gaseous dmap, name: 1-dimethylamino-2-propoxyl radical
functional: ωB97X-D3(BJ)
maximum C–N bond length: 1.451 Å